Calculated properties

Formula; System; Theory; Remark; Activation energy from the adsorbed reactant [eV]
reaction Rh(cyclo[CCH2CH2CHCHCH2CH2CH])(acac)* → Rh(acac)* + cyclo[CCH2CH2CHCHCH2CH2CH]* on Rh(100); acac: acetylacetonate; RPBE//rev-vdW-DF2; "a much lower path may exist; DFT didn't follow the whole path"; 1.62